When ordered Cs₀.₂₅K₀.₇₅F (Pm3̄m) is calculated with B3LYP (remark: doubtful: it includes the strain energy of another functional's geometry), the excess enthalpy over a mechanical mixture of Fm3̄m CsF and Fm3̄m KF is 52.38 meV atom⁻¹. We ran PET-MAD-S 1.6+D3(BJ) (machine-learned potential) on CsKF2 (P4/mmm) and found that its excess enthalpy over a mechanical mixture of Fm3̄m CsF and Fm3̄m KF is 69.21 meV atom⁻¹.